Simulation summary

ordered YAgTe1.5S0.5 (Cm) by HSE06 (remark: doubtful: it includes the strain energy of another functional's geometry) => energy of mixing from YAgS2 and YAgTe2 in the P-421m structure 17.15 meV/atom